[transition-state theory on ωB97M-V//r2SCAN+rVV10] amorphous SiO2 surface bearing 4.1 OH groups per nm², reaction O-H* + AlCl3 → O-AlCl2* + HCl at a full inhibitor layer of (dimethylamino)trimethylsilane (bound by SiMe3(NMe2) + H* → SiC3H9* + C2H7N; 2.8 per nm²), less one molecule per cell,, in-plane cell area 1.45 nm², pressure of the gas 10 Pa (remark: not checked against measurements; one patch of a glass that a learned potential made; the slab has a lower form; with estimated vibrations): log10 of the net turnover frequency in s⁻¹ at 150 °C, neglecting competing reactions = 4.2, log10 of the net turnover frequency in s⁻¹ at 250 °C, neglecting competing reactions = 4.3, log10 of the net turnover frequency in s⁻¹ at 350 °C, neglecting competing reactions = 4.3